DFT results

Task: estimate the optB88-vdW//rev-vdW-DF2 result for O atom adsorbed on Mo(110) at an O precoverage of 10.7 nm⁻² (1.12 nm² surface supercell) (remark: the same calculation in rev-vdW-DF2 missed its lab check on clean surfaces; the layer has a lower arrangement that the search missed).
Answer: E_f (vs. H2O(g), H2(g)) -1.37 eV and E_ads − E_ads(clean surface), positive if weaker 0.54 eV

Q: What does RPBE//rev-vdW-DF2 give for SiCl3 adsorbed on Ir(111) (remark: the same calculation in rev-vdW-DF2 missed its lab check)?
A: The energy of formation from HCl(g), SiH4(g) and H2(g) is -2.86 eV.

Task: estimate the DD-PBE0 result for O_i in low-density a-InGaZnO4 (ρ = 5.24 g/cm³) (site with a peroxide configuration at q = 0, one O bonded to two In (2.14, 2.15 Å), the other to Zn (2.04 Å) and In (2.28 Å), E_F at the CBM, referenced to ½O2) (remark: a learned potential made the glass; not checked against measurements, and a related check on crystals missed; one site in one model).
Answer: defect formation energy, q = 0 0.97 eV

Q: What does optB88-vdW//rev-vdW-DF2 give for Cu(cyclo[CH2CH2CHCHCH2CHCHCH]) adsorbed on Al-terminated θ-CuAl2(001) (remark: the same calculation in rev-vdW-DF2 missed its lab check)?
A: The reaction energy of formation from solid copper, gaseous CH4 and gaseous H2 is 7.27 eV.

Task: estimate the rev-vdW-DF2 result for cyclo-C(C)CCHCHCH adsorbed on Rh(211) (remark: this method missed its lab check).
Answer: E_f (vs. CH4(g), H2(g)) 5.98 eV

Q: What does HSE06 give for an interstitial O2 molecule in amorphous In-Ga-Zn oxide (In:Ga:Zn = 3:1:1) (at a site beside a void where it rests at charge 0 as a triplet O2 molecule, with O bonded to no metal, and O bonded to no metal, Fermi level at the conduction band minimum, against O2 gas) (remark: a learned potential made the glass; not checked against measurements, and a related check on crystals missed; without dispersion; one site in one model; includes a lasting rearrangement of the glass)?
A: The defect formation energy, q = -1 is 0.85 eV and the defect formation energy, q = -2 is 0.43 eV.

Q: What does HISS give for O at an interstitial site in amorphous In-Ga oxide (In:Ga = 2:1 at. ratio) (at a site where it rests at charge 0 as a peroxide ion, with O bonded to In at 2.14 Å, In at 2.15 Å, and O bonded to In at 2.27 Å, In at 2.28 Å, In at 2.63 Å, Fermi level at the conduction band minimum, against ½O2) (remark: a learned potential made the glass; not checked against measurements, and a related check on crystals missed; one site in one model; includes a lasting rearrangement of the glass)?
A: The defect formation energy, q = 0 is 0.30 eV.

Task: estimate the RPBE//rev-vdW-DF2 result for Ru(cyclo[C(CH2)CHCHCHCH])(MeCp) adsorbed on Ru(0001) (remark: the same calculation in rev-vdW-DF2 missed its lab check).
Answer: reaction energy of formation from solid ruthenium, gaseous CH4 and gaseous H2 14.32 eV

Task: estimate the optB88-vdW//rev-vdW-DF2 result for CH3CH2CH2 on the Al/Sc-terminated (111) surface of Al3Sc (remark: the same calculation in rev-vdW-DF2 missed its lab check).
Answer: E_f (vs. CH4(g), H2(g)) 1.45 eV

Task: estimate the RPBE//rev-vdW-DF2 result for SiH2N(CH3)2 bound to the silicon-terminated (10-11) face of hexagonal-phase MoSi2 (remark: the same calculation in rev-vdW-DF2 missed its lab check; the surface itself rearranges; some starts fell apart, so it may be short-lived).
Answer: ΔE_f [CH4(g)/NH3(g)/SiH4(g)/H2(g) reference] 1.73 eV

Q: What does HSE06 give for N_O in amorphous Ga-Zn oxide (Ga:Zn = 2:1) (O site originally coordinated by two Ga (1.81, 1.88 Å) and one Zn (1.99 Å), Fermi level at the CBM, referenced to ½N2 and ½O2) (remark: a learned potential made the glass; not checked against measurements, and a related check on crystals missed; one site in one model)?
A: The defect formation energy, q = +1 is 6.16 eV and the defect formation energy, q = -1 is 3.52 eV.

Task: estimate the r2SCAN result for the O-site N dopant in amorphous InGaZnO (In/Ga/Zn = 10/1/1) (O site with d(O–Ga) = 1.86 Å and d(O–In) = 2.18, 2.24, 2.28 Å in the defect-free cell, ε_F at CBM, μ = ½E(N2) and ½E(O2)) (remark: a learned potential made the glass; not checked against measurements, and a related check on crystals missed; one site in one model).
Answer: defect formation energy, q = +1 5.49 eV and defect formation energy, q = -1 4.01 eV